freestanding Hf<sub>0.5</sub>Zr<sub>0.5</sub>O<sub>2</sub> membrane with (112) faces and 8 cation layers, derived from the tetragonal P42/nmc polymorph, indexed with a = 3.6 Å, b = 3.6 Å, c = 5.2 Å, alternating Hf/Zr planes, (2×1) surface cell, unpassivated / one-shot HSE06 on r²SCAN+rVV10 orbitals and geometries (remark: this method missed its lab check; it may have no barrier to the lower form; only metastable; the k-mesh can miss a band edge) / ionisation energy (from the bulk band edge, mean of both faces): 7.88 eV
pair of neutral C and O atoms in vacuum, lowest-energy electronic solution found / scalar-relativistic r²SCAN / highest occupied orbital energy (0.05 Å apart): -5.04 eV / highest occupied orbital energy (0.07 Å apart): -5.69 eV / highest occupied orbital energy (0.1 Å apart): -6.02 eV / highest occupied orbital energy (0.125 Å apart): -5.36 eV / highest occupied orbital energy (0.15 Å apart): -4.90 eV / highest occupied orbital energy (0.2 Å apart): -4.37 eV
pair of neutral He and Ge atoms in vacuum, zero of energy at infinitely separated atoms, lowest electronic state obtained / scalar-relativistic PBE0 (remark: not checked against measurements) / interaction energy (2.2 Å apart): 0.081 eV / interaction energy (2.4 Å apart): 0.024 eV
pair of neutral Ne and Te atoms in vacuum, lowest-energy electronic solution found / scalar-relativistic r²SCAN / highest occupied orbital energy (1.8 Å apart): -5.35 eV / highest occupied orbital energy (2 Å apart): -5.49 eV / highest occupied orbital energy (2.2 Å apart): -5.24 eV / highest occupied orbital energy (2.4 Å apart): -5.31 eV / highest occupied orbital energy (2.6 Å apart): -5.37 eV / highest occupied orbital energy (2.8 Å apart): -5.42 eV
a-Hf<sub>0.5</sub>Zr<sub>0.5</sub>O<sub>2</sub>/a-SiO<sub>2</sub> stack, Zr atom (bonded to 6 O at 1.95 to 2.22 Å; 1.3 Å into the amorphous Hf0.5Zr0.5O2 from the interface) in a stack / HSE06 (remark: one small model of the interface) / intrinsic-atomic-orbital (IAO) charge of Zr (ground state): 1.60 e
freestanding (111)-oriented brookite (Pbca) TiO<sub>2</sub> film 4 cation layers thick, indices based on a 9.2 × 5.4 × 5.1 Å unit cell, bare surfaces / one-shot HSE06 on r²SCAN+rVV10 orbitals and geometries (remark: not checked against measurements; these methods wrongly put other TiO2 phases below rutile) / energy relative to the bulk rutile (P42/mnm) phase: 207.2 meV per cation / energy of the crystal that it was cut from relative to the bulk rutile (P42/mnm) phase: -42.7 meV per cation
tetragonal intermetallic Re<sub>2</sub>Al (I4/mmm, no. 139), vacancy-mediated Al self-diffusion jump, migration path of 4.22 Å, initial-to-final site vector (-1, 1, 0) in crystal coordinates / RPBE (remark: not checked against measurements) / energy barrier: 7.55 eV
gaseous LaF2 / PBE0-D3(BJ) / dipole moment: 3.08 D / HOMO energy: -4.00 eV / calculated HOMO-LUMO gap: 2.23 eV / zero-point energy: 7.2 kJ/mol / standard entropy at 298 K: 295 J/(mol K) / harmonic wavenumber of the strongest infrared band: 530 cm-1
vacant O site near the boundary between non-crystalline Al<sub>2</sub>O<sub>3</sub> and non-crystalline SiO<sub>2</sub>, 2.1 Å from interface 1 in a-Al<sub>2</sub>O<sub>3</sub>, coordinated by 3 Al / r2SCAN (remark: one site in one model; a metastable level in HSE06; an unsure charge correction; a lower structure may be missing; the same calculation in HSE06 missed its lab check) / transition level above valence band of amorphous Al2O3 (+2/+1): 3.42 eV
the reaction SiIOH* → SiOH* + I* on Si-terminated Mo3Si(110) / harmonic transition-state theory on optB88-vdW//rev-vdW-DF2 (remark: the same calculation in rev-vdW-DF2 missed its lab check on barriers) / log10 of the forward rate constant in s⁻¹ (200 °C): 11.4 / log10 of the forward rate constant in s⁻¹ (300 °C): 11.7 / log10 of the forward rate constant in s⁻¹ (400 °C): 11.9 / log10 of the backward rate constant in s⁻¹ (300 °C, per site at unit coverages): 11.1
an O vacancy in amorphous InGaZnO4 of low density (5.53 g/cm³), Fermi level at the conduction band minimum, against ½O2 / DD-PBE0 (remark: a learned potential made the glass; not checked against measurements) / standard deviation over samples of the lowest formation energy plus long-range migration barrier (charge +2): 0.12 eV
the gas-phase dissociative ionization e⁻ + AlMe2(tBu) → AlMe(tBu)⁺ + CH3 + 2 e⁻ / CCSD(T)//ωB97X-D3(BJ) (remark: not checked against measurements) / thermochemical threshold energy at 0 K: 9.54 eV
amorphous Si3N4 with 4.3 NH2 and 4.3 NH per nm², reaction N-H* + HfCl4 → N-HfCl3* + HCl at a full inhibitor layer of methanesulfonic acid (bound by MeSO3H + NH2* → CH3SO3* + NH3; 3.4 per nm²), less one molecule per cell,, 1.16 nm² cell / ωB97M-V//r²SCAN+rVV10 (remark: not checked against measurements; an unconfirmed saddle; its edge-sharing tetrahedra may be unusually reactive; one patch of a glass that a learned potential made; the slab has a lower form) / transition-state energy (relative to the separated reactants): -0.11 eV / activation barrier (from the adsorbed state): 1.20 eV / shift of the transition-state energy by the inhibitor (inhibited less uninhibited surface, each at its best site): 1.21 eV
a 2-atom Au cluster on Ir(111), lowest form found, unreacted with the surface / r²SCAN+rVV10 (remark: this method missed its lab check) / binding energy per atom against isolated adatoms (positive if bound): 0.08 eV / energy to detach one atom as an isolated adatom: 0.16 eV / energy per atom relative to the bulk metal: 0.29 eV / binding energy per atom against free atoms (positive if bound): 3.53 eV
amorphous HfO<sub>2</sub> with 6.7 OH/nm², reaction O-H* + Hf(MeCp)2Me(OMe) → O-Hf(MeCp)2Me* + MeOH (Hf(MeCp)2Me(OMe) = methoxo(methyl)bis(methylcyclopentadienyl)hafnium) at a full inhibitor layer of bis(dimethylamino)dimethylsilane (bound by SiMe2(NMe2)2 + H* → SiC4H12N* + C2H7N; 1.7 per nm²), 1.19 nm² periodic slab, gas held at 10 Pa / transition-state theory on optB88-vdW//r²SCAN+rVV10 (remark: not checked against measurements; a surface atom is drawn up, over an unknown barrier; from a constrained structure, not a true saddle; one patch of a glass that a learned potential made; with estimated vibrations) / Arrhenius activation energy of the reaction from the adsorbed state (250 °C): 1.86 eV / log10 of the rate constant of the reaction from the adsorbed state in s⁻¹ (250 °C): -7.1 / log10 of the reaction probability per collision (250 °C): -17.6
amorphous mixed oxide of indium, gallium and zinc in the atomic proportions 2:1:1, O atom (bonded to 2 In and 2 Zn; to 1 In and 3 Zn without the defect; 3.72 Å from the defect) at an O vacancy holding one H (charge +1; as H on metal; the missing O was bonded to 1 In, 1 Ga and 1 Zn; nearest metals Zn at 1.7 Å, In at 2.1 Å, Ga at 2.5 Å, Ga at 3.0 Å and Zn at 3.6 Å) / HSE06 on r²SCAN geometries (remark: such values missed their lab check; a learned potential made the glass; includes a lasting rearrangement of the glass) / quadrupole coupling C_Q of ¹⁷O: 1.68 MHz
amorphous In-Zn oxide (In:Zn = 1:1), O atom (bonded to 2 In and 2 Zn; 3.71 Å from the defect) at an O vacancy (charge 0; the missing O was bonded to 2 In and 1 Zn; nearest metals In at 1.7 Å, Zn at 1.7 Å, In at 1.8 Å, Zn at 3.4 Å and Zn at 3.5 Å) / r2SCAN (remark: such values missed their lab check; a learned potential made the glass) / quadrupole coupling C_Q of ¹⁷O: -2.05 MHz / field-gradient asymmetry η: 0.26
wurtzite gallium nitride (P6<sub>3</sub>mc, no. 186), N<sub>i</sub>–H<sub>i</sub> complex, charge +1, spin 1/2, about C1 symmetry, nucleus: Ga with 4 N at 1.91 to 1.92 Å, 1.91 Å from the atom with the most spin / HSE06 (remark: the isotropic part lacks core polarization) / principal ⁶⁹Ga hyperfine value (smallest in size): -64.8 MHz / principal ⁶⁹Ga hyperfine value (middle in size): -66.4 MHz / principal ⁶⁹Ga hyperfine value (largest in size): -71.1 MHz
reaction CH* → C* + H* on Si/Ti-terminated C54-TiSi2(131) (axes a < b < c) / rev-vdW-DF2 (remark: not checked against measurements; the surface itself rearranges) / reaction energy (each species adsorbed separately): 0.74 eV
amorphous mixed oxide of indium, gallium and zinc in the atomic proportions 2:1:3, O atom (bonded to 3 In and 1 Zn at 2.01 to 2.36 Å), defect-free, melt-quenched sample 1 / r2SCAN (remark: such values missed their lab check; a learned potential made the glass) / quadrupole coupling C_Q of ¹⁷O: 2.00 MHz / field-gradient asymmetry η: 0.21
SiH<sub>2</sub>Cl<sub>2</sub> + (CH<sub>3</sub>)<sub>3</sub>CNH<sub>2</sub> → SiHCl<sub>2</sub>NHC(CH<sub>3</sub>)<sub>3</sub> + H<sub>2</sub> (gas-phase protonolysis) / ωB97M-V//ωB97X-D3(BJ) (remark: this method missed its lab check on activation energies) / activation enthalpy at 298 K (from separated reactants, singlet path): 128.8 kJ/mol
reaction dmap* → CH3N(CH3)CH2C(CH3)O* + H* on Cu(111), dmap: 1-dimethylamino-2-propoxide / r²SCAN+rVV10//rev-vdW-DF2 (remark: the same calculation in rev-vdW-DF2 missed its lab check) / activation barrier from the adsorbed reactant: 1.28 eV
Si2N2O (Cmc21), vacancy of O, net spin 1 μB at charge -1 and 0 μB at charge -2 / r2SCAN (remark: a lower electronic state was found; such values missed their lab check) / relaxation energy (charge -1, from the geometry of charge -2): 1.59 eV / Huang Rhys factor (charge -1, from the geometry of charge -2): 33 / effective phonon energy (charge -1, along the -1/-2 configuration coordinate): 43 meV / relaxation energy (charge -2, from the geometry of charge -1): 1.06 eV / Huang Rhys factor (charge -2, from the geometry of charge -1): 20 / effective phonon energy (charge -2, along the -1/-2 configuration coordinate): 44 meV
NH<sub>2</sub>-functionalized (101) face of α-cristobalite SiO<sub>2</sub> (4.9 groups/nm²), band of the twist of NH2 bonded to Hf and Si (the higher in wavenumber of 2 such; one mode per cell) at the reacting site after the step N-H* + HfCl4 → N-HfCl3* + HCl, A<sub>cell</sub> = 1.6 nm² / PBEsol (remark: not checked against measurements; one of several forms of this termination; the product may have lower forms) / infrared intensity (per cell, field normal to the surface): 7.9 km/mol